First-principles data

We ran PBEsol on HSE06 geometries on the V_Zn–S_O complex in wurtzite ZnO (charge -1, spin 1/2, about Cs symmetry, nucleus: Zn with 3 O at 1.95 to 1.96 Å and 1 S at 2.30 Å, 2.3 Å from the atom with the most spin, mean of 2 alike) (remark: this charge is never the stable one) and found that its ⁶⁷Zn quadrupolar coupling constant CQ is 11.0 MHz and its spin density integrated over the atom's Voronoi cell is 0.023 electrons.